Computed values

We ran r²SCAN, from the optical spectrum on Ir3Se8 (R-3) and found that its conduction-electron plasma energy is 2.18 eV.
We ran r²SCAN, from the optical spectrum on SrNi2Ge (P6_3/mmc) and found that its conduction-electron plasma energy is 5.33 eV.
We ran r²SCAN, from the optical spectrum on TiZnGa2 (P4/mmm) and found that its conduction-electron plasma energy is 5.33 eV.
When In5Sn2Bi5 (C2/m) is calculated with r²SCAN+rVV10, from the optical spectrum, the conduction-electron plasma energy is 5.92 eV.
We ran r²SCAN, from the optical spectrum on Mn2Pd4AlSn (R-3m) and found that its conduction-electron plasma energy is 5.86 eV.
When Mn6AlSi (C2/m) (wavelength: 633, thickness: 10) is calculated with r²SCAN, from the optical spectrum, the conduction-electron plasma energy is 2.14 eV.
We ran r²SCAN, from the optical spectrum on Mg3Au2Zn (P-3m1) and found that its conduction-electron plasma energy is 8.06 eV.
We ran r²SCAN, from the optical spectrum on Hf3AlC (Cmcm) and found that its conduction-electron plasma energy is 4.15 eV.
When ThPd5Ag2 (I4/mmm) is calculated with r²SCAN, from the optical spectrum, the conduction-electron plasma energy is 2.97 eV.
When NiAs-type palladium monoantimonide is calculated with r²SCAN, from the optical spectrum, the conduction-electron plasma energy is 6.85 eV.
When La3SbSe2 (Immm) is calculated with r²SCAN, from the optical spectrum, the conduction-electron plasma energy is 4.34 eV.
When Ta5V (Cmmm) (wavelength: 555, thickness: 200) is calculated with PBEsol, from the optical spectrum, the conduction-electron plasma energy is 7.45 eV.
We ran r²SCAN, from the optical spectrum on Sc2Au2Sn (P4/mbm) and found that its conduction-electron plasma energy is 4.14 eV.
We ran r²SCAN, from the optical spectrum on TbS (Pm-3m) and found that its conduction-electron plasma energy is 5.06 eV.
We ran r²SCAN+rVV10, from the optical spectrum on Hf2Sb3Te (Cm) and found that its conduction-electron plasma energy is 3.01 eV.
We ran r²SCAN, from the optical spectrum on TmTaSi (P4/nmm) and found that its conduction-electron plasma energy is 3.76 eV.